Simulation summary

formula & space group & method & result \\
\hline
TiNiIrAl & F-43m & r2SCAN & electron DOS effective mass 3.8 mₑ; effective density of states for electrons at room temperature 1.9e+20 per cm³; energy separation to the next conduction band of the same spin 0.25 eV; m$_{h}$* 0.59 mₑ; m$_{h}$* (DOS) 3.1 mₑ; effective DOS N$_{v}$ (T = 300 K) 1.4e+20 per cm³ \\
BaAs$_{2}$S$_{4}$ & P1 & r2SCAN+rVV10 & electron DOS effective mass 3.1 mₑ; effective density of states for electrons at room temperature 1.4e+20 per cm³; gap to the next-higher conduction band 0.23 eV; m$_{h}$* 1.2 mₑ; m$_{h}$* (DOS) 2.3 mₑ; effective DOS N$_{v}$ (T = 300 K) 8.5e+19 per cm³ \\
bavsiite (BaVSi$_{2}$O$_{7}$) & - & r2SCAN+U & electron DOS effective mass 27 mₑ; effective density of states for electrons at room temperature 3.4e+21 per cm³; energy separation to the next conduction band of the same spin 0.00 eV; m$_{h}$* 13 mₑ; m$_{h}$* (DOS) 9.9 mₑ; effective DOS N$_{v}$ (T = 300 K) 7.8e+20 per cm³ \\
Li8USe6 & R-3, No. 148 & r2SCAN & electron DOS effective mass 11 mₑ; effective density of states for electrons at room temperature 8.9e+20 per cm³; energy separation to the next conduction band of the same spin 0.00 eV; m$_{h}$* (DOS) 20 mₑ; effective DOS N$_{v}$ (T = 300 K) 2.2e+21 per cm³; energy separation to the next valence band of the same spin 0.03 eV \\
Ba$_{2}$Ge$_{5}$Si$_{3}$O$_{18}$ & P-6 & r2SCAN & electron DOS effective mass 0.49 mₑ; effective density of states for electrons at room temperature 8.7e+18 per cm³; gap to the next-higher conduction band 1.61 eV; m$_{h}$* 3.7 mₑ; m$_{h}$* (DOS) 7.6 mₑ; effective DOS N$_{v}$ (T = 300 K) 5.3e+20 per cm³ \\
NaCaTlSn & F-43m & r2SCAN & electron DOS effective mass 1.2 mₑ; effective density of states for electrons at room temperature 3.4e+19 per cm³; gap to the next-higher conduction band 0.36 eV; m$_{h}$* 0.12 mₑ; m$_{h}$* (DOS) 1.3 mₑ; effective DOS N$_{v}$ (T = 300 K) 3.5e+19 per cm³ \\
ZnNiGe$_{2}$O$_{6}$ & C2/c & r2SCAN+U & electron DOS effective mass 0.32 mₑ; effective density of states for electrons at room temperature 4.5e+18 per cm³; energy separation to the next conduction band of the same spin 1.72 eV; m$_{h}$* 5.1 mₑ; m$_{h}$* (DOS) 9.6 mₑ; effective DOS N$_{v}$ (T = 300 K) 7.5e+20 per cm³ \\
Rb3InP2 & P-1 & r2SCAN+rVV10 & electron DOS effective mass 0.23 mₑ; effective density of states for electrons at room temperature 2.7e+18 per cm³; gap to the next-higher conduction band 0.46 eV; m$_{h}$* 1.7 mₑ; m$_{h}$* (DOS) 2.8 mₑ; effective DOS N$_{v}$ (T = 300 K) 1.2e+20 per cm³ \\
K$_{4}$AuBr$_{2}$Cl & P2/m & r2SCAN+rVV10 & electron DOS effective mass 1.0 mₑ; effective density of states for electrons at room temperature 2.6e+19 per cm³; gap to the next-higher conduction band 1.03 eV; m$_{h}$* 2.5 mₑ; m$_{h}$* (DOS) 4.4 mₑ; effective DOS N$_{v}$ (T = 300 K) 2.4e+20 per cm³ \\
K2ThTeO6 & Fm-3m & r2SCAN & electron DOS effective mass 1.3 mₑ; effective density of states for electrons at room temperature 3.9e+19 per cm³; gap to the next-higher conduction band 1.75 eV; m$_{h}$* 2.3 mₑ; m$_{h}$* (DOS) 9.6 mₑ; effective DOS N$_{v}$ (T = 300 K) 7.4e+20 per cm³ \\
KNaUBr$_{6}$ & P-31c & r2SCAN+U & electron DOS effective mass 15 mₑ; effective density of states for electrons at room temperature 1.4e+21 per cm³; energy separation to the next conduction band of the same spin 0.00 eV; separation between the spin-up and spin-down conduction band minima 1.00 eV; m$_{h}$* 21 mₑ; m$_{h}$* (DOS) 14 mₑ \\
Rb$_{2}$CoF$_{5}$ & Pmmm & r2SCAN+U & electron DOS effective mass 30 mₑ; effective density of states for electrons at room temperature 4.1e+21 per cm³; energy separation to the next conduction band of the same spin 0.05 eV; m$_{h}$* (DOS) 28 mₑ; effective DOS N$_{v}$ (T = 300 K) 3.8e+21 per cm³; energy separation to the next valence band of the same spin 0.17 eV \\
CsTlRuO$_{4}$ & I-4 & r2SCAN+rVV10 & electron DOS effective mass 12 mₑ; effective density of states for electrons at room temperature 9.8e+20 per cm³; energy separation to the next conduction band of the same spin 0.02 eV; m$_{h}$* 12 mₑ; m$_{h}$* (DOS) 12 mₑ; effective DOS N$_{v}$ (T = 300 K) 1e+21 per cm³ \\
RaSr5O6 & C2/m & r2SCAN & electron DOS effective mass 0.83 mₑ; effective density of states for electrons at room temperature 1.9e+19 per cm³; gap to the next-higher conduction band 0.96 eV; m$_{h}$* 1.2 mₑ; m$_{h}$* (DOS) 6.3 mₑ; effective DOS N$_{v}$ (T = 300 K) 3.9e+20 per cm³ \\
C$_{7}$H$_{7}$NO & P2$_{1}$/c & r2SCAN+rVV10 & electron DOS effective mass 5.4 mₑ; effective density of states for electrons at room temperature 3.1e+20 per cm³; gap to the next-higher conduction band 0.00 eV; m$_{h}$* 6.4 mₑ; m$_{h}$* (DOS) 9.7 mₑ; effective DOS N$_{v}$ (T = 300 K) 7.5e+20 per cm³ \\
Cs$_{2}$Er$_{2}$PaS$_{6}$ & C2/m & r2SCAN+rVV10 & electron DOS effective mass 1.4 mₑ; effective density of states for electrons at room temperature 4.4e+19 per cm³; energy separation to the next conduction band of the same spin 0.09 eV; separation between the spin-up and spin-down conduction band minima 0.10 eV; m$_{h}$* (DOS) 12 mₑ; effective DOS N$_{v}$ (T = 300 K) 1e+21 per cm³ \\
NaAg$_{2}$InCl$_{6}$ & R3 & r2SCAN+rVV10 & electron DOS effective mass 0.42 mₑ; effective density of states for electrons at room temperature 6.7e+18 per cm³; gap to the next-higher conduction band 1.76 eV; m$_{h}$* 4.2 mₑ; m$_{h}$* (DOS) 8.8 mₑ; effective DOS N$_{v}$ (T = 300 K) 6.5e+20 per cm³ \\
Mn$_{4}$Si$_{7}$ & P-4c2 & r2SCAN & electron DOS effective mass 9.5 mₑ; effective density of states for electrons at room temperature 7.3e+20 per cm³; energy separation to the next conduction band of the same spin 0.00 eV; separation between the spin-up and spin-down conduction band minima 0.03 eV; m$_{h}$* 3.8 mₑ; m$_{h}$* (DOS) 5.1 mₑ \\
Rb$_{3}$PbGe$_{2}$Cl$_{9}$ & P-3m1 & r2SCAN+rVV10 & electron DOS effective mass 0.71 mₑ; effective density of states for electrons at room temperature 1.5e+19 per cm³; gap to the next-higher conduction band 0.00 eV; m$_{h}$* 0.13 mₑ; m$_{h}$* (DOS) 0.12 mₑ; effective DOS N$_{v}$ (T = 300 K) 1e+18 per cm³ \\
AgCuCdSiS$_{4}$ & I-4 & r2SCAN & electron DOS effective mass 0.22 mₑ; effective density of states for electrons at room temperature 2.6e+18 per cm³; gap to the next-higher conduction band 1.24 eV; m$_{h}$* 1.3 mₑ; m$_{h}$* (DOS) 2.4 mₑ; effective DOS N$_{v}$ (T = 300 K) 9.4e+19 per cm³ \\
GdNi$_{2}$O$_{4}$ & C2/c & r2SCAN+U & electron DOS effective mass 14 mₑ; effective density of states for electrons at room temperature 1.3e+21 per cm³; energy separation to the next conduction band of the same spin 0.15 eV; m$_{h}$* 9.2 mₑ; m$_{h}$* (DOS) 13 mₑ; effective DOS N$_{v}$ (T = 300 K) 1.1e+21 per cm³ \\
Cs$_{3}$AcPu$_{2}$S$_{6}$ & C2/m & r2SCAN+rVV10 & electron DOS effective mass 17 mₑ; effective density of states for electrons at room temperature 1.8e+21 per cm³; energy separation to the next conduction band of the same spin 0.00 eV; m$_{h}$* (DOS) 21 mₑ; effective DOS N$_{v}$ (T = 300 K) 2.4e+21 per cm³; energy separation to the next valence band of the same spin 0.00 eV \\
C2H2O4 & Pbca & r2SCAN+rVV10 & electron DOS effective mass 2.0 mₑ; effective density of states for electrons at room temperature 7.3e+19 per cm³; gap to the next-higher conduction band 0.14 eV; m$_{h}$* 4.1 mₑ; m$_{h}$* (DOS) 3.9 mₑ; effective DOS N$_{v}$ (T = 300 K) 1.9e+20 per cm³ \\
TlP$_{2}$ & P2$_{1}$/c & r2SCAN+rVV10 & electron DOS effective mass 0.80 mₑ; effective density of states for electrons at room temperature 1.8e+19 per cm³; gap to the next-higher conduction band 1.03 eV; m$_{h}$* 0.33 mₑ; m$_{h}$* (DOS) 0.79 mₑ; effective DOS N$_{v}$ (T = 300 K) 1.7e+19 per cm³ \\